DFT results

compound & system & theory & remark & result \\
\hline
SiHCl$_{3}$/MgO(100) adsorption system with a bare substrate & not dissociated, surface concentration 0.71E14 cm-2 & r²SCAN+rVV10 & a bond of the surface opens & shortest Cl_ads–Mg_surf bond distance 2.49 Å; shortest Si_ads–O_surf bond distance 1.66 Å; largest-magnitude change in Si-Cl bond length on adsorption (signed) 0.260 Å; largest-magnitude change in Si-H bond length on adsorption (signed) 0.004 Å \\
Zr migration along the coincidence-lattice interface of Cu(111) with Si-terminated 3C-SiC(111) & surface cell ratio 13:9, misorientation 13.9°, ε1 = -1.4% and ε2 = -1.4% in SiC & r2SCAN meta-GGA & this method missed its lab check; an idealized interface; may depend on the cell's width & energy of substitutional Zr paired with an Cu-site vacancy, relative to the lowest-energy Zr state there 0.59 eV \\
diamond-cubic Ge & Bi$_\text{Ge}$-C$_\text{Ge}$ associate, at the measured lattice, charge +1, atom: Ge with 1 C at 2.08 Å and 3 Ge at 2.48 to 2.50 Å, 2.1 Å from the defect & r²SCAN ΔSCF & such values missed their lab check; one k-point can split like atoms by about 0.3 eV & Ge 2p XPS chemical shift relative to the defect-free host 0.54 eV; Ge 2p initial-state CLS vs. defect-free bulk 0.47 eV; final-state relaxation contribution to the Ge 2p BE shift from the perfect-lattice value 0.07 eV \\
first transition state in the aqueous cleavage of the Si-Si bond of SiH(OSiH3)(SiH3)-SiH3 (a cluster model of silicon's native oxide) by OH⁻ with N(CH3)4⁺ & 3 further explicit waters, etchant at 1 mol/L, its parts already together, associative path; at this point: Si-O forms and H transfer & ωB97M-V/SMD//B3LYP-D4 & - & Si–Si(leaving group) Wiberg bond index 0.97; intrinsic atomic orbital partial charge on the central silicon atom 0.66 e; leaving-silicon IAO charge 0.38 e; Wiberg bond order of the Si–O bond being formed 0.13 \\